Calculated properties

The band of the Si-O stretch of O bonded to La and Si (the higher in wavenumber of 2 such; one mode per cell) at the reacting site after the step La-O-H* + Hf(NMe2)4 → La-O-Hf(NMe2)3* + HNMe2 (earlier: LaCp3 binds at O-H and loses Cp as CpH, then H2O replaces the grafted group's Cp with OH, releasing CpH (twice)) on α-cristobalite SiO2(101) surface with 4.9 single silanol groups per nm² (cell covering 1.6 square nanometres) was studied in r²SCAN+rVV10 (remark: such values missed their lab check in r2SCAN+rVV10; other bonds also changed, which the equation doesn't show; the product may have lower forms), where its harmonic vibrational frequency equals 1037 cm⁻¹ and its harmonic wavenumber with deuterium substituted for hydrogen equals 1030 cm⁻¹.